First-principles data

Formula  Space group  System  Functional  Remark  Result
amorphous indium gallium zinc oxide with an atomic ratio of In:Ga:Zn = 1:1:2  -  Zn atom (bonded to 4 O at 1.98 to 2.02 Å), quenched, defect-free, sample ID 8  LAK on r2SCAN geometries  such values missed their lab check; a learned potential made the glass  C_Q (e²qQ/h) of ⁶⁷Zn -11.6 MHz
Si2H6 adsorbed on Si-terminated PtSi(011) (axes b < a < c) precovered with 3.8 CH2CHCH2 per nm²  -  lateral cell area: 1.58 nm²  rev-vdW-DF2  this method missed its lab check on clean surfaces  surface binding energy of the adsorbate, Eb (negative if bound) -0.38 eV; E_ads − E_ads(clean surface), positive if weaker -0.03 eV
orthorhombic (Pca2_1) Hf₀.₅Zr₀.₅O₂(001) ferroelectric capacitor with Ti-terminated TiN(111) electrodes at zero bias  -  single-domain ordered alloy with 8 cation layers, abrupt contacts to rock-salt TiN strained to the film's lattice, zero of polarization at cubic fluorite, polarized away from the top contact, where 1/2 H is added per outermost cation  TASK on r2SCAN+rVV10 geometries  not checked against measurements; the film became distorted at an interface  out-of-plane E-field in the film (negative if depolarizing) -3.8 MV/cm
ZnSe (F-43m) with Ga on 1.56% of the Zn sites (3.4×10²⁰ cm⁻³)  -  periodic array of neutral dopants, at the undoped r2SCAN lattice, no spin-orbit coupling  r2SCAN  not checked against measurements  calculated intrinsic band gap of the host material 1.850 eV
gaseous Si(OMe)2(OiPr)  -  name: isopropoxodimethoxosilicon  CCSD(T)//ωB97X-D3(BJ)  not checked against measurements  vertical IP 7.49 eV; adiabatic ionization energy 5.88 eV; vertical electron affinity 0.57 eV; EA_adiab 1.48 eV; anion VDE 2.37 eV
adsorbate-free Pt(111)  -  surface Pt atom (bonded to 9 Pt, and to N of the adsorbate; 0.1 Å above the adsorbate-free surface's top heavy atom; one of 3 alike) beside adsorbed atomic N, surface concentration Γ = 0.94 nm⁻²  r2SCAN ΔSCF on r2SCAN+rVV10 geometries  -  BE(Pt 4f7/2) relative to the Fermi edge with single-line experimental calibration 71.53 eV; Pt 4f7/2 binding energy shift relative to the substrate peak 0.47 eV; initial-state Pt 4f7/2 chemical shift referenced to the substrate signal 0.20 eV; final-state (screening) contribution to the Pt 4f7/2 binding energy shift from the substrate line 0.27 eV
galena (PbS)  -  Ba substituting for Pb (Ba_{Pb})  DD-RSH-CAM  this method missed its lab check  only thermodynamically stable charge state 0.00 e
wurtzite AlN  P63mc  Zn on Al's site next to a vacancy of N, net spin 1 μB at charge +1 and 0 μB at charge 0  DD-r2SCAN  such values missed their lab check  vertical emission energy for radiative capture of an electron by the defect in charge state +1 3.37 eV; vertical photoionisation energy for electron release from charge state 0 5.70 eV; vertical emission energy for recombination of a valence band hole with the defect in charge state 0 0.95 eV; vertical hole photoionization energy of the defect in charge state +1 3.27 eV
In-Zn-O in the amorphous phase (In:Zn at. ratio 1:3)  -  Zn atom (bonded to 4 O; 3.19 Å from the defect) at an O vacancy (charge 0; the missing O was bonded to 2 In and 2 Zn; nearest metals Zn at 1.8 Å, In at 2.2 Å, In at 2.2 Å, Zn at 2.4 Å and Zn at 3.1 Å)  LAK on r2SCAN geometries  such values missed their lab check; a learned potential made the glass; it may ionize in a larger cell  C_Q (e²qQ/h) of ⁶⁷Zn 24.6 MHz
the reactant complex of the gas-phase abstraction Cu(P(CH3)3)Cp + CH3 → Cu(P(CH2)(CH3)2)Cp + CH4  -  doublet  PW6B95-D3(BJ)//ωB97X-D3(BJ)  not checked against measurements  relative enthalpy at 298 K (vs. separated reactants) -6.8 kJ mol⁻¹
cleavage of SiH₃Cl* into SiH₃* and Cl* on the (100) face of Co/Si-terminated CoSi predosed with 2.6 acac per square nanometre  -  1.56 nm² cell, acac: acetylacetonate  RPBE//rev-vdW-DF2  the barrier may be too high, as the path starts above the reactants' lowest state  reverse Ea relative to isolated adsorbed products 0.86 eV; transition-state energy referenced to the vapour-phase reactant 1.31 eV
amorphous indium gallium zinc oxide with an atomic ratio of In:Ga:Zn = 2:1:1  -  In atom (with a share of the trapped electrons; neighbours O at 2.19, 2.23, 2.25 and 2.26 Å; nearest metal Ga at 2.61 Å; 1.61 Å from the defect) at an O vacancy (charge 0; the missing O was bonded to 1 In and 2 Ga; nearest metals In at 1.6 Å, Ga at 1.7 Å, Ga at 2.2 Å, Zn at 3.4 Å and Zn at 3.5 Å)  LAK ΔSCF on r2SCAN geometries  not checked against measurements; a learned potential made the glass  In 3d core-level shift (CLS) from the mean In binding energy in the pristine film -0.07 eV